First-principles data

formula; symmetry; method; result
K2PaTe3O12; R-3m, rhombohedral; r2SCAN; "field gradient Vzz (K) 0.23 ×10²¹ V/m²; field gradient's asymmetry (K) 0.00; quadrupole coupling size (K) 0.330 MHz; highest NQR line (K) 0.165 MHz; field gradient Vzz (Te) -11.1 ×10²¹ V/m²; field gradient's asymmetry (Te) 0.45"
La2Au3Al; Fmmm, orthorhombic; r2SCAN; "field gradient Vzz (Al) 4.06 ×10²¹ V/m²; field gradient's asymmetry (Al) 0.10; quadrupole coupling size (Al) 14.4 MHz; highest NQR line (Al) 4.31 MHz"